First-principles data

We ran PBE+D3(BJ) on a 2D sheet of PtSSe in #11 (1-layer slab) and found that its enthalpy of formation is -0.27 eV atom⁻¹. When Sc₆In₂CN in #225 is calculated with SevenNet-l3i5 (machine-learned potential), the enthalpy of formation is -0.92 eV atom⁻¹. We ran MACE-MPA-0 (machine-learned potential) on InP₃O₉ in #9 and found that its enthalpy of formation is -2.25 eV atom⁻¹. When ordered InSe₀.₇₅S₀.₂₅ in #8 is calculated with r2SCAN+D3(BJ), the enthalpy of formation is -0.68 eV atom⁻¹.